Simulation summary

- aqueous [Sc(NO3)(H2O)5]²⁺, pentagonal bipyramidal, singlet, ligand bound by 2 O; ligand, in any protonation state: nitrate: B3LYP-D4/C-PCM with 12 explicit outer waters (remark: a species may have a lower form) average Sc–O bond distance to the ligand 2.300 Å, ⟨r(Sc–OH2)⟩ 2.150 Å, number of solute–outer water hydrogen bonds with the solute as donor 10, no. of H-bonds accepted from outer H₂O 2